DFT-PBEsol run on As2Mg (No. 98) finished: formation energy per atom = -0.3 eV/atom
HSE06+BSE run on BeSe2Zn (No. 156), uniaxial [0001] strain of -4.5% finished: refractive index at 589 nm including excitonic effects = 2.690
DFT-HSE06 run on In5As4Sb (R3m), +1.5% uniaxial strain along [11-20], other dimensions held finished: strain energy = 1.899 meV/atom, uniaxial stress (tension positive) = 1.388 GPa
WC run on CNTi2V2 (No. 6) (remark: doubtful: it includes the strain energy of another functional's geometry) finished: formation energy per atom = -1.0 eV/atom
DFT-PBEsol run on CdHg4Se5 (Imm2) (remark: without LO-TO splitting) finished: highest phonon wavenumber at q = 0 (without LO–TO splitting) = 183 cm⁻¹
DFT-PBEsol run on O3PdSr (No. 182) finished: Debye temperature (elastic) = 377.3 K
DFT-PBEsol run on Sn2HfSiO8 (Cmmm) finished: cell volume per atom = 11 Å3/atom
DFT-PBEsol run on Ca2FeO6W (No. 225) finished: magnetic moment = 0.4 Bohr magnetons per atom
DFT-r2SCAN run on MoP2 (No. 12) (remark: without LO-TO splitting) finished: highest phonon wavenumber at q = 0 (without LO–TO splitting) = 467 cm⁻¹
DFT-r2SCAN run on NiPdZn2As2 (P-4m2) finished: a = 4.003 angstrom, unit cell dimension c = 6.019 angstrom, calculated density = 7.674 g/cc, average nearest-neighbour interatomic distance = 2.448 angstrom, smallest first-neighbour distance of nickel = 2.412 angstrom, maximum distance from Ni to its first-shell neighbors = 2.445 angstrom
DFT-HSE06 run on Cs2O8IBr (I-4m2) (remark: doubtful: the cell and its end members may not have kept one structure) finished: mixing energy relative to CsO4Br and CsO4I in the I41/amd structure = 0.996 meV/atom
PBE0-1/3 run on Rb3MoO3F3 (R3) finished: calculated energy band gap = 7.1 eV